Formula, Symmetry, System, Theory, Remark, Result
In3P2As, "P-4m2, no. 115", "ordered, space group P-4m2, 22% unlike pairs", PET-OMAD-S (machine-learned potential), -, ΔHf -0.2 eV atom⁻¹
MgSc2O4, "Cmce, no. 64", -, r²SCAN0, -, calculated band gap 6.3 eV
VMnAl2, P4/mmm, -, DFT (LDA), doubtful, avg. Fermi velocity vF 3.086 10⁵ m/s
Mn5Ga, Cmmm, -, DFT-PBEsol, -, distance from gallium to the furthest atom in its first coordination sphere 2.950 Å